Computed values

## reaction in water of the HF$_{2}$⁻ anion with the silicon nitride model compound Si(NH$_{2}$)(OH)$_{2}$-NH$_{2}$ to break the Si–N bond, associative pathway, 3 additional explicit waters, etchant concentration 1 mol/L
ωB97M-V/C-PCM//B3LYP-D4 results
remark: this method missed its lab check
Gibbs energy of the reactant complex relative to the separated reactants (25 °C): 11.7 kJ/mol
Gibbs energy of the first transition state relative to the separated reactants (Si-F forms, 25 °C): 52.4 kJ/mol
Gibbs energy of the first intermediate relative to the separated reactants (adduct, 25 °C): -20.6 kJ/mol
Gibbs energy of the second intermediate relative to the separated reactants (adduct, 25 °C): -23.3 kJ/mol
Gibbs energy of the second transition state relative to the separated reactants (Si-N breaks, 25 °C): -14.1 kJ/mol
Gibbs energy of the product complex relative to the separated reactants (25 °C): -52.5 kJ/mol

## freestanding Hf$_{0.5}$Zr$_{0.5}$O$_{2}$ membrane with (100) faces and 8 cation layers, derived from the tetragonal P42/nmc polymorph, 1 O replaced (2 F for each) per 37 Å² surface cell per side, layer-by-layer Hf/Zr ordering, indices of the 3.6 × 3.6 × 5.2 Å bulk cell
LDA on r2SCAN+rVV10 geometries results
remark: not checked against measurements; it may have no barrier to the lower form; rough, as the bare film leaves this phase; only metastable
energy change from the bare film (per O replaced by 2 F, taking up HF and giving off H2O, negative if favorable): -2.464 eV

## diamond cubic Si, B–Ge defect pair (B$_{Si}$–Ge$_{Si}$), charge -1, C3v symmetry, local vibrational mode: the 2nd highest of 2
DFT (r2SCAN) results
isotope shift of the harmonic wavenumber (¹⁰B in place of ¹¹B at the defect's B): 23.0 cm-1

## As$_{2}$Se$_{3}$ in C2/m, C at the Se position, 4i lattice site, nearest-neighbour shell of 3 As atoms, mean separation 2.64 Å
r2SCAN+rVV10 with HSE06 band edges results
remark: such peaks were too low in GaN; this method missed its lab check on levels
emission peak if radiative (hole capture at charge -4): 0.43 eV

## surface reaction Al(CH$_{3}$)$_{2}$(ads) + MoO$_{2}$F$_{2}$(ads) → Al(CH$_{3}$)$_{2}$F(ads) + MoO$_{2}$F(ads) on Mo(110)
rev-vdW-DF2 results
remark: this method puts whole depositions too far uphill; a pose with a barely broken bond is lower
reaction energy (each species adsorbed separately): -0.66 eV

## InGaZnO$_{4}$ in a low-density amorphous state at 4.75 g/cm³, Ga atom (with a share of the trapped electrons; neighbours O at 1.77, 1.89, 1.90 and 1.92 Å; nearest metal Ga at 2.70 Å; 2.16 Å from the defect) at an O vacancy (charge 0; the missing O was bonded to 1 In, 2 Ga and 1 Zn; nearest metals Ga at 1.6 Å, In at 2.1 Å, Ga at 2.2 Å, Zn at 2.5 Å and Ga at 2.9 Å)
HSE06 on r2SCAN geometries results
remark: such values missed their lab check; a learned potential made the glass
quadrupole coupling C_Q of ⁷¹Ga: -25.9 MHz
field-gradient asymmetry η: 0.71

## slab model of the monoclinic ZrO$_{2}$ (111) surface (P21/c, free-standing, 5 cation layers), with 6 adsorbed H$_{2}$O per face in a 49 Å² surface unit cell
one-shot HSE06 on r2SCAN+rVV10 orbitals and geometries results
remark: not checked against measurements; some molecules are loosely bound and turn easily; sensitive to the arrangement of H
change in ionisation energy from the bare film (from the bulk band edge, mean of both faces): -1.02 eV

## dissociation of adsorbed CH$_{2}$CCH into adsorbed CHCCH and H on Cu(111)
RPBE//rev-vdW-DF2 results
activation barrier from the adsorbed reactant: 1.44 eV